First-principles data

## BIr4Mg2Sc2 (I4/mmm)
DFT-r2SCAN results
ΔH_f: -0.7 eV per atom